We ran rev-vdW-DF2 on the reaction Mo(CH2CHCHCH2)3* → Mo(CH2CHCHCH2)2(CH2CHCCH2)* + H* on Mo(110) precovered with 11.4 O per nm² (1.75 nm² cell) (remark: this method missed its lab check on clean surfaces' barriers; the layer has a lower arrangement that the search missed; the barrier may be far too high, as the path may not begin at the reactant's lowest pose; the layer rearranges into a higher form than its reference, and a lower one may exist; the clean surface was searched harder than the layer; it binds differently on the clean surface) and found that its transition-state energy relative to that on the clean surface, both referenced to the gas phase is 5.08 eV.

We ran r2SCAN+rVV10//rev-vdW-DF2 on the reaction Ru(CH2CHCH2)2(cod)* → Ru(CH2CHCH2)(CH2CCH2)(cod)* + H* on Ru(0001) precovered with 7.5 NH per nm² (1.59 nm² cell, cod: 1,5-cyclooctadiene) (remark: the same calculation in rev-vdW-DF2 missed its lab check on clean surfaces' barriers; the layer has a lower arrangement that the search missed; it binds differently on the clean surface) and found that its transition-state energy relative to that on the clean surface, both referenced to the gas phase is 0.94 eV.